Task: estimate the DFT-r2SCAN result for the sulfur-scandium pair (S_N–Sc_Ga) in GaN (gallium mononitride).
Answer: lowest total energy found for defects 3.23 Å apart minus that of the nearest pair in the +1 charge state -0.18 eV, lowest total energy found for defects 3.73 Å apart minus that of the nearest pair in the +1 charge state -0.02 eV, lowest total energy found for defects 3.74 Å apart minus that of the nearest pair in the +1 charge state 0.00 eV and lowest total energy found for defects 4.54 Å apart minus that of the nearest pair in the +1 charge state 0.07 eV

Q: What does DFT-r2SCAN give for the scandium-vacancy pair (Sc_Hf–V_O) in monoclinic hafnium(IV) oxide [P21/c]?
A: The lowest total energy found for defects 4.87 Å apart minus that of the nearest pair in the +1 charge state is 0.51 eV and the lowest total energy found for defects 4.98 Å apart minus that of the nearest pair in the +1 charge state is 0.54 eV.

Task: estimate the DFT-r2SCAN result for the carbon-nitrogen pair (C_O–N_O) in baddeleyite (zirconium(IV) oxide) (remark: a level of C_O–N_O may be missing).
Answer: lowest total energy found for defects 3.66 Å apart minus that of the nearest pair in the -3 charge state -0.04 eV and lowest total energy found for defects 3.88 Å apart minus that of the nearest pair in the -3 charge state -0.08 eV

Q: What does DFT-r2SCAN give for B on C's site next to B on C's site in 3C-SiC [F-43m]?
A: The lowest total energy found for defects 4.36 Å apart minus that of the nearest pair in the -2 charge state is -0.17 eV.